1. AlY₄Se₂ (space group Cmcm), (110) surface, 7.6 Å thick film: DFT (r2SCAN) surface energy 1.08 J/m²
2. MoSnO₄ (space group I4₁md), (110) surface, 4.7 Å thick film: DFT (r2SCAN) (remark: not the ground state) magnetic moment 0.00 μB per atom
3. InNbZr₂ (space group P4/mmm), (110) surface, 12.4 Å thick film: DFT (PBEsol) surface energy 1.75 J/m²
4. V₂Co₄Si₃Ge (space group Amm2): DFT (r2SCAN) density of states within about 0.4 eV of the Fermi level 0.804 states/eV per atom, spin polarisation near the Fermi level 12.69 %, largest spin moment on one atom 2.107 μB, energy of mixing from Co2VSi2 and Co2VGe2 in the I4/mmm structure -4.135 meV/atom
5. Cu₃Ni₂Y₂ (space group C2/m), (100) surface, 4.4 Å thick film: DFT (PBEsol) density of states within about 0.2 eV of the Fermi level 0.453 states/eV per atom
6. Ni₂Hf₄AsP (space group P-1): OFR2 density of states within about 0.4 eV of the Fermi level 0.626 states/eV per atom
7. M-carbon (C), neutral point defect V_{C} (site 3 of 4), vs. pure elements, 32 atoms/cell: MACE-MPA-0 (machine-learned potential) formation energy 3.36 eV
8. BaHAt (space group P4/nmm), neutral H vacancy, 24-atom cell, from the pure elements: r²SCAN+rVV10 (remark: doubtful: it includes the strain energy of another functional's geometry) formation energy 1.21 eV
9. Zn₂Mg₂Ca₃, (100) film, around 11 Å in thickness, indices relative to the ordered structure's axes, outermost Mg exchanged for Al: hybrid DFT (HSE06) calculated band gap 0.00 eV
10. Ta2Nb2Mn (space group I4/mmm), (001) surface, 8.1 Å film: hybrid DFT (HSE06) density of states within about 0.2 eV of the Fermi level 1.003 states/eV per atom
11. Pd₃Ti₃Ge₂Si, (10-10) film, around 11 Å in thickness, indices relative to the ordered structure's axes, outermost Ge exchanged for Sn: hybrid DFT (HSE06) (remark: doubtful) work function 4.25 eV
12. ReB2-type RuB₂, (10-10) surface, 7.5 Å thick film: DFT (PBEsol) work function 5.05 eV
13. Ag₃MgCa₄ (space group P4/mmm), point defect Au_{Ag} (site 2 of 3), on 1 of 12 sublattice sites: DFT (r2SCAN) lattice constant a 5.255 Å, lattice constant c 7.584 Å, mean distance from the doped site to its 14 nearest neighbours 3.465 Å, change in volume per atom -0.695 %
14. SnCu₄ (space group P4/nbm): hybrid DFT (HSE06) formation energy 0.10 eV per atom
15. RuRhAl2 (space group Fm-3m), neutral Ru vacancy, 32-atom cell, from the pure elements: SevenNet-l3i5 (machine-learned potential) formation energy 1.36 eV
16. GaCoV₂ (space group P4/mmm), neutral point defect Va_{Ga}, vs. pure elements, 32 atoms/cell: DFT (PBEsol) formation energy 3.30 eV